DFT results

hydroxylated anatase TiO2(001) slab with 4.7 terminally bound OH per nm² of surface, surface Ti atom (bonded to 4 O, and to O of the adsorbate; 1.5 Å below the adsorbate-free surface's top heavy atom) beside reacted butanal (turned into C4H9O2 (with OH from the slab, on Ti)), coverage = 0.78/nm2 by PBEsol ΔSCF on r2SCAN+rVV10 geometries (remark: the real surface's full reconstruction is left out; other products may be lower; less sure for a transition metal in a compound) → core-level Ti 2p3/2 binding-energy shift (relative to the substrate's own line) -0.31 eV